Simulation summary

When a slab model of the monoclinic Hf0.5Zr0.5O2 (101) surface (P21/c, free-standing, 8 cation layers) (Hf and Zr in alternate planes, bare) is calculated with r2SCAN+rVV10 (remark: not checked against measurements), the layer-resolved ECoN averaged over both slab faces, cation layer 1 from the surface is 4.8, the layer-resolved ECoN averaged over both slab faces, cation layer 2 from the surface is 5.85, the layer-resolved ECoN averaged over both slab faces, cation layer 3 from the surface is 6.7 and the layer-resolved ECoN averaged over both slab faces, cation layer 4 from the surface is 6.6.
When a Pca2_1 HfO2 (111) slab in vacuum (5 cation layers) (polar axis c, with 1 × (O replaced by N on the positive face and H⁺ added on the negative face) per 45 Å² cell) is calculated with r2SCAN+rVV10 (remark: not checked against measurements), the ECoN in cation layer 1 (numbered from the positive face of the polarization) is 5.7, the ECoN in cation layer 2 (numbered from the positive face of the polarization) is 6.8, the ECoN in cation layer 3 (numbered from the positive face of the polarization) is 6.8, the ECoN in cation layer 4 (numbered from the positive face of the polarization) is 6.8 and the ECoN in cation layer 5 (numbered from the positive face of the polarization) is 5.9.
When a t-ZrO2 (110) slab in vacuum (P42/nmc, 8 cation layers) (indexed on a 3.6 × 3.6 × 5.2 Å cell, with 2 × (O replaced by 2 F) on each face per 26 Å² cell) is calculated with r2SCAN+rVV10 (remark: not checked against measurements; it may have no barrier to the lower form; only metastable), the layer-resolved ECoN averaged over both slab faces, cation layer 1 from the surface is 6.9, the layer-resolved ECoN averaged over both slab faces, cation layer 2 from the surface is 6.55, the layer-resolved ECoN averaged over both slab faces, cation layer 3 from the surface is 6.5 and the layer-resolved ECoN averaged over both slab faces, cation layer 4 from the surface is 6.7.